Calculated properties

## Mg1 Te2 Zr1 in P63/mmc, at 2 GPa
DFT-PBEsol results
remark: doubtful: the gap is so narrow that the bands may be inverted
electron effective mass m*: 0.63 mₑ

## Al3 Ga1 In3 P7 in R3m, +2% biaxial strain in the (0001) plane, other dimensions held
DFT-r2SCAN results
electron effective mass m*: 0.16 mₑ

## chalcopyrite ZnSiP2, -0.8% biaxial strain in the (110) plane
DFT-r2SCAN results
electron effective mass m*: 0.35 mₑ
lab value: unstrained ZnSiP2 (I-42d): electron mass 0.11 m_e (300 K, Hall effect)

## Cd1 S3 Se1 Zn3 in Cm
DFT-PBEsol results
electron effective mass m*: 0.14 mₑ

## C2 Si1 Ti1 in P63mc, on the lattice of HfSiC2
GLLB-SC results
electron effective mass m*: 0.88 mₑ

## K2NaAg3C6 in C2/m
DFT-PBEsol results
electron effective mass m*: 0.48 mₑ

## F6 Ge1 Li2 in R3
DFT-r2SCAN results
electron effective mass m*: 0.91 mₑ

## hexagonal GaP, +4.5% shear strain between [1-100] and [0001]
GLLB-SC results
remark: doubtful
electron effective mass m*: 0.31 mₑ
lab value: GaP (F-43m): electron mass 0.25 m_e (n-type, cyclotron mass, B along [100], pulsed-field cyclotron resonance)

## Ag1 Bi1 Cs1 Rb1 in P21/m
DFT-HSE06 results
electron effective mass m*: 0.18 mₑ

## As4 Hf1 Pt4 Zr2 in I-42m
HLE17 results
electron effective mass m*: 0.15 mₑ

## As2 Ba1 Mg1 O1 Sr2 in I4mm
DFT-HSE06 results
electron effective mass m*: 0.16 mₑ

## O3 Pb1 Si1 in Pmmn
rev-vdW-DF2 results
electron effective mass m*: 0.45 mₑ

## Al1 Cu2 In1 S2 Se2 in P1, at 6 GPa
DFT-PBEsol results
electron effective mass m*: 0.13 mₑ

## Ge1 Mg6 O8 in Fm-3m, +1.6% biaxial strain in the (001) plane, other dimensions held
BLYP results
electron effective mass m*: 0.37 mₑ

## BaTiV2O8 in P-3m1
WC results
electron effective mass m*: 1.01 mₑ

## C12H12S4 in P21/c, at 8 GPa
SCAN results
electron effective mass m*: 3.87 mₑ

## Ba1 La2 O4 in Cmcm
vdW-DF2 results
electron effective mass m*: 0.78 mₑ

## CsMg3ZnSbAs2 in Pmm2
TASK results
electron effective mass m*: 0.25 mₑ

## Hg2 S7 Zn5 in I-4m2, -1% biaxial strain in the (001) plane
DFT-r2SCAN results
electron effective mass m*: 0.18 mₑ

## beta-Li3N in P63/mmc, +4.5% shear strain between [11-20] and [1-100]
DFT-HSE06 results
electron effective mass m*: 0.35 mₑ

## Al2 In1 N4 Y1 in C2/m
DFT-PBEsol results
electron effective mass m*: 0.49 mₑ

## Cd1 H6 Sr2 in P-3m1, on the lattice of Sr2MgH6
M06-SX results
electron effective mass m*: 0.34 mₑ

## C7H5P in Pc
HSE06+D3 results
electron effective mass m*: 2.21 mₑ

## C2 Cu1 N3 in Cmcm
rev-vdW-DF2 results
electron effective mass m*: 0.38 mₑ